Compound; System; Method; Remark; Result
indium phosphide (InP); Se atom occupying a P lattice site next to H in an interstitial position, charge 0; DFT (r2SCAN); "such values missed their lab check, which had only other elements; one k-point can split like atoms by about 0.3 eV"; "initial-state In 3d binding-energy shift from the perfect crystal (one atom 0.6 Å from the defect's centre) -0.36 eV; initial-state P 2p binding-energy shift from the perfect crystal (mean over 3 atoms 2.6 Å from the defect's centre) -0.15 eV; initial-state In 3d binding-energy shift from the perfect crystal (mean over 3 atoms 4.1 Å from the defect's centre) -0.13 eV; initial-state In 3d binding-energy shift from the perfect crystal (mean over 3 atoms 4.3 Å from the defect's centre) 0.33 eV; initial-state P 2p binding-energy shift from the perfect crystal (mean over 3 atoms 4.9 Å from the defect's centre) -0.12 eV; initial-state P 2p binding-energy shift from the perfect crystal (one atom 5.0 Å from the defect's centre) 0.08 eV"
cubic indium(III) oxide; Mg atom occupying an In lattice site next to a Mo atom occupying an In lattice site, charge +2, on the In site with 6 O at 2.18 Å and the In site with 6 O at 2.13 to 2.23 Å; DFT (r2SCAN); such values missed their lab check, which had only other elements; "initial-state In 3d binding-energy shift from the perfect crystal (one atom 2.9 Å from the defect's centre) 0.74 eV; initial-state In 3d binding-energy shift from the perfect crystal (one atom 3.6 Å from the defect's centre) 0.83 eV; initial-state In 3d binding-energy shift from the perfect crystal (one atom 4.0 Å from the defect's centre) 0.88 eV; initial-state In 3d binding-energy shift from the perfect crystal (one atom 4.3 Å from the defect's centre) 0.34 eV; initial-state In 3d binding-energy shift from the perfect crystal (one atom 4.4 Å from the defect's centre) 0.35 eV; initial-state In 3d binding-energy shift from the perfect crystal (one atom 4.9 Å from the defect's centre) 0.27 eV"